With r2SCAN, we obtain for Ca4Sc7HfZr4AsS23 [P1] a high-frequency dielectric constant ε∞ (r2SCAN) of 6.58.